First-principles data

- LiHTa2O6 (R3, No. 146): PBE0@PBE calculated bandgap energy 5.86 eV
- Al2PCl2Br (P2/m), +4.5% shear strain between [001] and [010]: HSEsol (remark: doubtful: the cell may not be fully relaxed) calculated bandgap energy 2.66 eV
- rock-salt HfC (Fm-3m), +1.12% shear strain between [001] and [110]: LDA calculated bandgap energy 0.00 eV
- Cd2ZnS2Se (P3m1): PBE0@PBE calculated bandgap energy 2.19 eV
- SnSiC2 (P63mc, No. 186), P3m1 order with 50% unlike pairs: PBE+D3 calculated bandgap energy 1.14 eV
- ScAl3O6 (Cm, No. 8): GW (G₀W₀@PBE) calculated bandgap energy 6.99 eV
- Hf3CN2 (I4/mmm): revPBE calculated bandgap energy 0.00 eV
- GeTi3Se8 (P-4m2, No. 115), at 1 GPa: LDA calculated bandgap energy 0.00 eV